Within r2SCAN meta-GGA, Mg$_5$Hg$_2$Se$_7$ (R3m) is found to have a V/N of 27.2 A^3/atom.

Within r2SCAN+SOC, ZrFe$_2$Ge (Fm$\bar{3}$m) (remark: doubtful) is found to have an effective mass of electrons of 1.08 mₑ.

Within GGA-PBEsol, Gd$_2$B$_3$C$_2$ (Cmmm) ([001] axis strained uniaxially by +1.5%) is found to have a d$_{max}$ from C to its first coordination shell of 1.532 Å and an average strain perpendicular to the loading direction of -0.333 %.

Within WC, Mn$_3$Sn (P6$_3$/mmc) is found to have a magnetic moment per atom of 1.27 Bohr magnetons per atom.

VTe (vanadium monotelluride) (Cmcm) (-2% isotropic strain within the (001) plane) was studied in HSE06 hybrid DFT, where its theoretical E$_{gap}$ equals 0.66 eV.

Within GGA-PBEsol, Co$_2$AgCu (R$\bar{3}$m) (parallel spin alignment) is found to have a lattice parameter a of 2.581 Å, a lattice constant c of 25.72 Å, a mass per unit volume of 9.713 g/cm3 and a mean nearest-neighbour distance of 2.520 Å.

Li8SnGeO8 (Amm2) (+3% shear strain between [010] and [001]) was studied in HSE06 hybrid DFT, where its theoretical E$_{gap}$ equals 5.05 eV.

NbCoCu$_4$ (F$\bar{4}$3m) was studied in HSE06 hybrid DFT, where its DOS within ~0.2 eV of E$_F$ equals 0.155 states/eV per atom.

Within GLLB-SC, KNaTl2Cl8 (I-4) is found to have an effective mass of electrons of 0.71 mₑ.

Within MACE-MPA-0 (machine-learned potential), NiIn$_5$ (Pmma) is found to have a V/N of 23.1 A^3/atom.

LuVPO (Pmma) (+2% isotropic strain within the (100) plane) was studied in HSE06 hybrid DFT, where its lattice parameter a equals 5.575 Å, its lattice parameter b equals 4.193 Å, its lattice constant c equals 6.057 Å, its mass per unit volume equals 6.401 g/cm3, its mean nearest-neighbour distance equals 2.267 Å and its d$_{min}$(Lu–first shell) equals 2.138 Å.

Within GGA-PBEsol, RuPd$_3$Ir$_2$Si$_3$ (Amm2) is found to have a V/N of 13.9 A^3/atom.

Within HSE06 hybrid DFT, Ag$_3$CuSe$_2$ (Ibam) is found to have a theoretical E$_{gap}$ of 1.04 eV.

Na$_2$VS$_2$F (C2/m) (shear strain of +2.25% between the [010] and [100] directions) was studied in HISS (remark: doubtful: the result may have an error that comes from the set-up or the analysis), where its maximum atom-resolved spin moment equals 1.850 μ_B.

Ca$_2$ScPt$_7$P$_3$ (I$\bar{4}$m2) was studied in r2SCAN meta-GGA, where its DOS within ~0.4 eV of E$_F$ equals 0.287 states/eV per atom.

Within LAK, MgGeS$_2$ (P4/mmm) is found to have a V/N of 19.3 A^3/atom.